Simulation summary

## Si$_{27}$C$_{18}$O$_{45}$H$_{54}$ supercell representing low-k OSG (SiCOH) with 2 terminal methyls per 3 Si, reaction Si-O + CH3OH → Si-OCH3 + H-O of one molecule with one Si-O bond, one bond chosen as representative, 1.62 Å long, coordination 4 O at the attacked Si and 2 Si at the leaving O, angle at that O 145°
rev-vdW-DF2 on r2SCAN+rVV10 geometries results
remark: not checked against measurements; the glass is a bond-switching model
energy of the molecule beside the bond before it reacts (relative to the free gas and the empty glass): -0.48 eV